Computed values

crystal	space group	case	method	remark	result
TaCrO4	I4_1md	-	HSE06	the magnetic order is undecided	largest atomic moment 2.46 μB; magnetisation 0.00 T; lead of parallel spins over the best other order -1 meV per magnetic atom
InAu3Mg2Ac3	Amm2	-	r2SCAN	-	volume 27.4 Å³/atom
Ca2Zn15Al2	R-3m	-	r2SCAN	-	density 6.11 g/cm³; energy above competing phases 18 meV/atom; cohesive energy 1.97 eV/atom; states at Fermi level 0.22 per eV per atom
Bi2Te3-type In2Te3	R-3m	-	r2SCAN+rVV10	-	net magnetic moment 0.00 μB/atom
Ru2BiO7	I2_12_12_1	-	r2SCAN	-	net magnetic moment 0.00 μB/atom
W3NiB3	Cmcm	(131) surface, no spin	r2SCAN	-	surface energy 3.28 J/m2
MoTaN(001) surface	P4/nmm	-	r2SCAN	-	adsorption energy of H by r2SCAN -0.41 eV; adsorption energy of OH by r2SCAN -1.152 eV; adsorption energy of H less that of OH by r2SCAN 0.74 eV
Hg2Sn2SbP3	C2	-	r2SCAN+rVV10	-	net magnetic moment 0.00 μB/atom
Bi4As2Se3	P-3m1	-	r2SCAN	-	density 7.81 g/cm³; energy above competing phases 34 meV/atom; cohesive energy 2.71 eV/atom
MnHfGe2	Pbam	-	r2SCAN	-	bulk modulus 111 GPa
Bi2WLu6	P-62m	-	r2SCAN	-	density 11.31 g/cm³; energy above competing phases -15 meV/atom; cohesive energy 4.70 eV/atom; states at Fermi level 0.18 per eV per atom
PtBa(20-21) surface	P6_3/mmc	-	r2SCAN+rVV10	-	work function 2.35 eV